According to PBEsol, a (100)-oriented GaIn2N3 surface [Cmc21] (5.2 Å thin film) has an ionization energy of 4.98 eV.
According to HSE06@PBE, a (11-20)-oriented CuPt-ordered GaAlAs2 surface (12.2 Å thin film) has a calculated smallest direct gap of 1.769 eV.
At the PBE0@PBE level, a nanosheet of InBi2SbTe6 shows a calculated widest gap near the Fermi level of 1.521 eV and a calculated gap between filled and empty levels of 1.521 eV.
At the AM05 level, WTaC [P3m1] shows a density of states within about 0.2 eV of the Fermi level of 0.326 states/eV per atom and a mean Fermi velocity of 6.719 10⁵ m/s.
At the PBEsol level, the (001) surface of wulfenite (PbMoO4) [I41/a] (6.0 Å film) shows an ionization energy of 7.09 eV.
According to PET-MAD-S 1.6 (machine-learned potential), hafnium at the yttrium position (Hf_Y) in YGe3 [C2/c] (1/8 substitution) has a substitution energy of 1.10 eV.
At the PBEsol level, Pb2HfSi3N8 [C2] (remark: doubtful) shows an energy of formation of -0.46 eV/atom.
At the AM05 level, SnGe2Si5 [Cm] (remark: doubtful) shows a mean electron mass of 0.25 m_e.
According to PBE, a sheet of HAlSO (remark: doubtful: the cell and its end members may not have kept one structure) has an energy of mixing from HAlO2 and HAlS2 as such sheets of -8.404 meV/atom.
According to SevenNet-l3i5 (machine-learned potential), NiCoGeSi [P21/m] has an energy of formation of -0.39 eV/atom.
According to PBE, a nanosheet of TiZrSe4 [P2/m] (2L) has a calculated band gap of 0.00 eV.
At the PBE level, a (10-10)-oriented SnAuY surface [P63mc] (12.2 Å thin film) shows a work function of 4.49 eV.
At the PBEsol level, a (11-20)-oriented CoFeSi4 surface [R-3m] (5.7 Å thin film) (remark: doubtful) shows a density of states within about 0.2 eV of the Fermi level of 0.556 states/eV per atom.
According to PBEsol, a neutral native nitrogen interstitial (N_i) in TiHfN [Cmmm] (periodic cell with 24 atoms) has a density of states within about 0.4 eV of the Fermi level of 0.464 states/eV per atom.
At the PBE level, a (100)-oriented Ga3Co surface [P42/mnm] (9.4 Å thin film) shows a work function of 4.39 eV.
At the PBE level, a (010)-oriented polar orthorhombic HfO2 surface [Pca21] (10.0 Å thin film) shows an electron affinity of 3.44 eV. When HfO2 (phase not stated) is measured, the electron affinity is 2.7 eV.
At the LDA level, a (010)-oriented Fe2Co surface [Cmmm] (17.6 Å thin film) shows a mean distance to the nearest neighbour of 2.380 Å, a distance between the film's outermost nuclei of 15.68 Å and a shortest distance between two atoms of 2.325 Å.
At the PBE level, phosphorus at the tellurium position (P_Te) in wurtzite MgTe (doped with 12.5% phosphorus and biaxially strained by -0.75% in the (0001) plane) shows a lattice constant a of 4.572 Å, a lattice constant c of 7.359 Å, a mean distance from the doped site to its 4 nearest neighbours of 2.531 Å and a change in volume per atom of -2.483 %.
According to r2SCAN+rVV10, selenium at the sulfur position (Se_S) (site 4 of 5) in 15R-ZnS (1/20 substitution) has a calculated widest gap near the Fermi level of 2.594 eV and a calculated gap between filled and empty levels of 2.594 eV. When undoped ZnS (sphalerite, F-43m) is measured, the band gap is 3.6 eV.
At the rigid-ion Morse (force field) level, a (010)-oriented Al2GeSiO7 surface [Cm] (11.8 Å thin film) shows a surface energy of 2.48 J/m2.
According to PBEsol, ZrHfO4 [I41/a] has a density of 8.403 g/cm³, a mean distance to the nearest neighbour of 2.070 Å, a lattice constant a of 5.056 Å, a lattice constant c of 10.32 Å, a mean distance from Hf to its 4 nearest neighbours of 2.070 Å and a mean distance from Zr to its 4 nearest neighbours of 2.070 Å.
At the PW91 level, mercury at the indium position (Hg_In) (site 4 of 5) in AlIn5N6 [Cm] (1/15 substitution) (remark: doubtful: it includes the strain energy of another functional's geometry) shows a substitution energy of 2.29 eV.
At the PBE level, HgSc3NaSb3As [R3m] shows a bulk modulus of 38 GPa.
At the PBEsol level, the (010) surface of Ir3Pt [Pmmn] (7.7 Å film) shows a work function of 5.71 eV.